DFT results

| Crystal | Method | Remark | Result |
|---|---|---|---|
| Pt₂B(0001) [P6₃/mmc]/ScAl₃N₄(010) [Cm] [wurtzite (11-20)] interface, coincidence cell 2 | r²SCAN+rVV10 | this method failed a lab check: work of separation | work of separation 2.24 J m-2 |
| germanium(110) [Fd3̄m]/Sr₃SiO(100) [Pnma] interface | r²SCAN+rVV10 | - | work of separation 1.69 J m-2; shortest interatomic distance across the interface 2.28 Å; interface dipole 2.59 eV |